Task: estimate the GGA-PBEsol result for AgInSn [Pmc21].
Answer: electron-phonon coupling constant λ 0.717 and electrons' mean free path at 300 K 6.756 nm

Q: What does GGA-PBEsol give for Zr2N [#58]?
A: The electron-phonon coupling constant λ is 0.364 and the electrons' mean free path at 300 K is 7.141 nm.

Task: estimate the r²SCAN result for ordered Zr0.5Ti0.5VN [#6].
Answer: electron-phonon coupling constant λ 0.419 and electrons' mean free path at 300 K 3.530 nm

Task: estimate the GGA-PBEsol result for CuAgO2 [#53].
Answer: electron-phonon coupling constant λ 0.653 and electrons' mean free path at 300 K 2.264 nm

Q: What does GGA-PBEsol give for CuAg [#221] (in the unit cell of PdCu)?
A: The electron-phonon coupling constant λ is 0.192 and the electrons' mean free path at 300 K is 36.22 nm.

Q: What does r²SCAN give for RhMo [#65]?
A: The electron-phonon coupling constant λ is 0.362 and the electrons' mean free path at 300 K is 13.18 nm.

Task: estimate the r²SCAN result for AlGaNAs [#17] (remark: doubtful).
Answer: electron-phonon coupling constant λ 0.168 and electrons' mean free path at 300 K 16.27 nm

Q: What does r²SCAN give for Ni3Ru3MoTi [#99] (remark: doubtful: the k-mesh, or the interpolation on it, may be too coarse)?
A: The electron-phonon coupling constant λ is 0.385.

Q: What does r²SCAN give for NbHfC2 [#59]?
A: The electron-phonon coupling constant λ is 0.854 and the electrons' mean free path at 300 K is 4.075 nm.

Q: What does GGA-PBEsol give for FeB-type TiSi [#62]?
A: The electron-phonon coupling constant λ is 0.114 and the electrons' mean free path at 300 K is 15.98 nm.

Task: estimate the r²SCAN result for Hf4CN3 [#65] (in the unit cell of Ti4CN3).
Answer: electron-phonon coupling constant λ 0.446 and electrons' mean free path at 300 K 12.51 nm

Q: What does r²SCAN give for Al2NiCu2Zr3Mg [#38]?
A: The electron-phonon coupling constant λ is 0.362 and the electrons' mean free path at 300 K is 3.368 nm.

Task: estimate the GGA-PBEsol result for TiCuZnAl [F-43m] (remark: doubtful: two programs disagree under PBEsol).
Answer: electron-phonon coupling constant λ 0.279

Q: What does r²SCAN give for LaCaSi2 [#26]?
A: The electron-phonon coupling constant λ is 0.604 and the electrons' mean free path at 300 K is 2.563 nm.

Task: estimate the r²SCAN result for ZnBa [#221].
Answer: electron-phonon coupling constant λ 0.554 and electrons' mean free path at 300 K 5.426 nm

Task: estimate the GGA-PBEsol result for monoclinic WP2 (sheared by +3.6% between the [100] and [010] axes).
Answer: electron-phonon coupling constant λ 0.329 and electrons' mean free path at 300 K 6.195 nm

Task: estimate the GGA-PBEsol result for Si2CGe [#25] (uniaxially strained by -1.5% along [010]) (remark: doubtful: the k-mesh, or the interpolation on it, may be too coarse).
Answer: electron-phonon coupling constant λ 0.418 and electrons' mean free path at 300 K 10.45 nm

Task: estimate the GGA-PBEsol result for MoW2TaAs4 [#38] (in the unit cell of TaW2MoP4).
Answer: electron-phonon coupling constant λ 0.263 and electrons' mean free path at 300 K 9.248 nm

Q: What does r²SCAN give for Cu2AgRh [#25]?
A: The electron-phonon coupling constant λ is 0.314 and the electrons' mean free path at 300 K is 7.955 nm.

Task: estimate the r²SCAN result for AgAu [#227].
Answer: electron-phonon coupling constant λ 0.196 and electrons' mean free path at 300 K 30.88 nm

Q: What does r²SCAN give for RuNb2Ta [#216] (in the unit cell of TaV2Ru)?
A: The electron-phonon coupling constant λ is 0.257 and the electrons' mean free path at 300 K is 14.89 nm.

Q: What does GGA-PBEsol give for CuNiY2 [#38] (in the unit cell of La2NiCu)?
A: The electron-phonon coupling constant λ is 0.327 and the electrons' mean free path at 300 K is 5.515 nm.

Task: estimate the GGA-PBEsol result for TaTiSi4 [#22].
Answer: electron-phonon coupling constant λ 0.205 and electrons' mean free path at 300 K 19.69 nm

Task: estimate the r²SCAN result for WMoGeSi3 [Amm2].
Answer: electron-phonon coupling constant λ 0.087 and electrons' mean free path at 300 K 40.58 nm